HfBr₄ adsorption on Si(100)-2×1 with a single H on each atom of every dimer, molecular adsorption, coverage 0.85 nm⁻² | r²SCAN+rVV10 | shortest adsorbate–surface Hf–H distance: 2.37 Å | maximum change in Br–Hf bond length upon adsorption: 0.020 Å
HfF₄/H(1 ML, fcc)/Co(0001), molecular adsorption, coverage 1.19 nm⁻² | r²SCAN+rVV10 | shortest adsorbate–surface Hf–H distance: 2.74 Å | maximum change in Hf–F bond length upon adsorption: 0.010 Å
HfBr₄ on 2×1-reconstructed Si₀.₅Ge₀.₅(100) with both atoms of each dimer capped by one H, molecular adsorption, coverage 0.82 nm⁻² | r²SCAN+rVV10 (remark: one random arrangement of the alloy) | shortest adsorbate–surface Hf–H distance: 2.27 Å | maximum change in Br–Hf bond length upon adsorption: 0.025 Å